Simulation summary

[SevenNet-l3i5 (machine-learned potential)] TaVGe [I4/mmm]: lowest optical phonon at the zone centre (negative if imaginary) = 80.89 cm⁻¹
[MACE-MPA-0 (machine-learned potential)] Hf4WIn3 [P4/mmm]: lowest optical phonon at the zone centre (negative if imaginary) = 50.07 cm⁻¹
[PET-OMat-S (machine-learned potential)] Mg4Ni3In [P4/mmm]: lowest optical phonon at the zone centre (negative if imaginary) = 89.58 cm⁻¹
[SOGGA11] In3GaAs3Sb [Amm2]: lowest optical phonon at the zone centre (negative if imaginary) = 14.17 cm⁻¹
[r2SCAN meta-GGA] Lu3ZrAs4 [Cmmm]: lowest optical phonon at the zone centre (negative if imaginary) = 79.25 cm⁻¹
[SevenNet-l3i5 (machine-learned potential)] MgZrPd [P-62m]: lowest optical phonon at the zone centre (negative if imaginary) = 53.05 cm⁻¹
[GGA-PBEsol] ZrIr6Al [P4/mmm]: lowest optical phonon at the zone centre (negative if imaginary) = 93.02 cm⁻¹
[PET-OMAD-S (machine-learned potential)] Ga2InAs2Sb [P3m1]: lowest optical phonon at the zone centre (negative if imaginary) = 26.99 cm⁻¹
[PET-OMat-S (machine-learned potential)] Hf3V2O10 [R-3m]: lowest optical phonon at the zone centre (negative if imaginary) = 72.93 cm⁻¹
[HSE06 hybrid DFT] KNiCl3 [Pm-3m] (remark: not the ground state; doubtful): lowest optical phonon at the zone centre (negative if imaginary) = 93.64 cm⁻¹
[GGA-PBEsol] ScInN2 [R-3m], lattice parameters set to YScN2 values: lowest optical phonon at the zone centre (negative if imaginary) = 98.55 cm⁻¹
[MACE-MPA-0 (machine-learned potential)] BaCdSb2 [P4/nmm]: lowest optical phonon at the zone centre (negative if imaginary) = -94.72 cm⁻¹